Calculated properties

r2SCAN run on Al7BN8 (space group Cm, no. 8), C(i) center, ordered phase of the alloy finished: distance from the C atom to its nearest neighbour, N (charge +4) = 1.36 Å, distance from the C atom to its nearest neighbour, N (charge +2) = 1.19 Å, distance from the C atom to its nearest neighbour, N (charge 0) = 1.36 Å, distance from the C atom to its nearest neighbour, N (charge -1) = 1.46 Å, distance from the C atom to its nearest neighbour, B (charge -2) = 1.45 Å
r2SCAN + T-matrix and Boltzmann transport run on 4H-SiC, Co(C) center, 4H phase, Co displaced from the quasi-cubic C site into an interstitial-vacancy-like geometry, -1 charge state, 1×10²⁰ defects per cm³, without phonon-electron scattering, isotropic average (remark: this method missed its lab check on dopants that give free carriers; the defect's scattering is probably a little low) finished: lattice thermal conductivity at 300 K (free paths limited by boundaries to 20 nm) = 21.0 W/(m K), lattice thermal conductivity at 300 K (free paths limited by boundaries to 100 nm) = 38.6 W/(m K), lattice thermal conductivity at 300 K (free paths limited by boundaries to 1000 nm) = 64.2 W/(m K)
r2SCAN+rVV10 run on P-doped silica glass (PSG, atomic P/Si = 1/8, Si32P4O74 supercell), one CH4 molecule, energetically preferred site in one glass model, centered 2.77 Å from the nearest atom of the unperturbed network, closest approach H–O at 2.48 Å, guest at rest (remark: the glass is a bond-switching model) finished: harmonic wavenumber of the guest with the glass held still (13th highest mode) = 180 cm-1, harmonic wavenumber of the guest with the glass held still (14th highest mode) = 140 cm-1, harmonic wavenumber of the guest with the glass held still (15th highest mode) = 100 cm-1
r2SCAN+rVV10 run on hydroxylated monoclinic ZrO2(-111), with 4.5 bridging OH per nm², reaction HfCl4 → HfCl3* + Cl*, 1.33 nm² cell (remark: an unconfirmed saddle; the saddle may be that of another motion) finished: Hf-O distance at the transition state (a bond that the reaction forms) = 2.11 Å, Cl-Zr distance at the transition state (a bond that the reaction forms) = 2.49 Å, Hf-Cl distance at the transition state (a bond that the reaction breaks) = 3.48 Å, lower bound on the transition state's imaginary frequency = 38 cm-1
r2SCAN + T-matrix and Boltzmann transport run on zinc-blende GaAs (space group F-43m), Cl on As's site, charge +2, no free-carrier scattering, 1e20 defects/cm³ (remark: this method missed its lab check on dopants that give free carriers; the defect's scattering is probably a little low; rough, as a distortion around the defect is nearly unstable) finished: lattice thermal conductivity at 300 K (with only the defect's force-constant change) = 20.9 W/(m K)
HSE06 run on anatase TiO2 (space group I4_1/amd, no. 141), Va(Ti) center, charge 0, spin 1, about C1 symmetry, nucleus: O with 1 O at 1.21 Å, part of the defect and with the most spin (remark: the state is in doubt) finished: principal ¹⁷O hyperfine value (smallest in size) = 57.6 MHz, principal ¹⁷O hyperfine value (middle in size) = -86.0 MHz, principal ¹⁷O hyperfine value (largest in size) = -88.2 MHz, core-polarization part of the isotropic ¹⁷O hyperfine coupling = 78.2 MHz
PBEsol with spin–orbit coupling + Landauer transport run on C at the Σ11 (113)[1-10] symmetric tilt grain boundary in fcc Ir, interstitial, 8.16 solute atoms per nm² (remark: the same calculation in r2SCAN missed its lab check on pure metals' clean boundaries) finished: specific resistance added to the clean boundary's = 0.363 fΩ m², specific resistance = 0.694 fΩ m², mean electron reflection probability = 57.4 %, Landauer conductance per area = 0.8269 ×10¹⁵ S/m²
TASK run on oxygen vacancy (V_O) close to the interface between amorphous HfO2 and amorphous In3GaZn2O8, layer: amorphous HfO2, distance from interface 1: 2.0 Å, bonded atoms: 2 Hf + 1 Zn (remark: one site in one model; one charge is only metastable; not converged with the cell's size; a lower structure may be missing; the same calculation in HSE06 missed its lab check) finished: transition level above valence band of amorphous In3GaZn2O8 (+2/0) = 2.13 eV
rev-vdW-DF2 run on MoO* dissociation to Mo* and O* on the Si-terminated Mo3Si(110) surface (remark: the saddle has no imaginary mode on a rigid slab) finished: Mo-O distance in the transition state (breaking bond) = 2.95 Å, net Bader charge on the adsorbate in the transition state = -1.14 e, zero-point correction to the forward barrier = -0.02 eV
RPBE run on Al (space group Fm-3m, no. 225), Ta solute–vacancy exchange jump into a neighboring Al site, d = 2.83 Å, Δ(x, y, z) = (0, 0.5, 0.5) in fractional coordinates (remark: not checked against measurements) finished: energy barrier = 1.66 eV
PBEsol ΔSCF on r2SCAN+rVV10 geometries run on bare (0001)-oriented cobalt surface, C atom (in CH3; bonded to 3 H, and to 3 Co of the surface; one of 2 alike) of reacted AlMe3 (split into CH3Al (on Co) and 2 × CH3 (on Co)), coverage 1.19 × 10¹⁴ cm⁻² (remark: its lab check passed, but had no case like this; other products may be lower) finished: core-level C 1s binding energy (from the Fermi level, calibrated to one measured line) = 284.01 eV
ωB97M-V//ωB97X-D3(BJ) run on gas-phase dissociative electron attachment e⁻ + Ga(EtCp)Me → GaMe + EtCp⁻ (remark: not checked against measurements) finished: thermochemical threshold energy at 0 K = -0.54 eV